Simulation summary

Cleavage on the (0001) plane of Sb in R-3m (A7 structure, cut between atomic planes 2.37 Å apart) was studied in RPBE on rescaled r2SCAN geometries (remark: not checked against measurements), where its relaxed W_sep (1×1 cell, total for the two surfaces) equals 0.078 J m⁻², its unrelaxed work of separation (both surfaces combined) equals 0.081 J m⁻² and its maximum traction under rigid separation (estimated at the r2SCAN peak-traction opening) equals 0.77 GPa.
Within PW6B95-D3(BJ)//ωB97X-D3(BJ), MoO(CH3O)3Cl + CH3OH → MoO(CH3O)4 + HCl (gas-phase protonolysis) (remark: the same calculation in ωB97M-V missed its lab check on activation energies; the saddle lies below the separated products) is found to have an activation enthalpy at 298 K relative to the separated reactants on the singlet surface of 3.9 kJ mol⁻¹.
a Si vacancy near the interface of SiO2 on the polar faces of 4H-SiC (model 4) (6.4 Å into the 4H-SiC from interface 2, the C face, (000-1), of 4H-SiC against SiO2, at a site bonded to 4 C) was studied in HSE (remark: one site in one model; this method missed its lab check), where its Fermi level above the 4H-SiC VBM at which charge states -1 and -2 have equal formation energy equals 2.45 eV, its -1/-2 ionization level below the CBM of 4H-SiC equals 0.68 eV, its Fermi level above the amorphous SiO2 VBM at which charge states -1 and -2 have equal formation energy equals 4.99 eV, its depth of the (-1/-2) defect level below the conduction band edge of amorphous SiO2 equals 2.48 eV, its Fermi level above the 4H-SiC VBM at which charge states -2 and -3 have equal formation energy equals 2.81 eV and its -2/-3 ionization level below the CBM of 4H-SiC equals 0.32 eV.
An O atom (neighbours Ga at 1.85 Å (which has 5 O), Ga at 2.08 Å (5 O), In at 2.22 Å (6 O)) in amorphous InGaZnO_x (In/Ga/Zn molar ratio 2/3/1) (defect-free, quenched sample 6, 1 eV broadening, energy scale calibrated to ZnO's measured peak) was studied in r2SCAN with a full core hole (remark: not checked against measurements; a learned potential made the glass), where its σ_peak (O K-edge absorption, 1st of 3 peaks) equals 0.75 Mb, its O K-edge XAS intensity at the top of peak 2 of 3 (as a cross section) equals 0.80 Mb and its O K-edge absorption cross section at the 3rd of 3 peaks equals 0.78 Mb.